Simulation summary

| Compound | Symmetry | Case | Functional | Remark | Result |
|---|---|---|---|---|---|
| bare GaSb(110) surface | - | neutral Cd atom on Ga's site, 1.58 nm² slab cell | r2SCAN+rVV10 | - | Bader charge of the Cd atom in the top atomic layer 0.30 e; Bader partial charge on cadmium in the 2nd atomic layer 0.29 e; net atomic charge of Cd from Bader analysis, third layer 0.27 e; Bader charge of the Cd atom in the fourth atomic layer 0.28 e; Bader charge of the Cd atom in the sixth atomic layer 0.28 e |
| Aurivillius-phase strontium bismuth tantalum oxide | Cmc2_1 | Cd substitutional on Ta (Cd_Ta) | r²SCAN | this charge state isn't settled | Q_Bader(Cd), q = +3 1.38 e |
| YAG (Y3Al5O12) | Ia-3d | Cd on Y's site | r²SCAN | this charge state isn't settled | Q_Bader(Cd), q = +2 1.41 e; Q_Bader(Cd), q = +1 1.40 e |
| monoclinic diarsenic triselenide | C2/m | Cd substitutional on As (Cd_As), Wyckoff position 4i, 6-fold coordinated by Se, average bond length 2.68 Å | r2SCAN+rVV10 | - | Q_Bader(Cd), q = -1 0.85 e |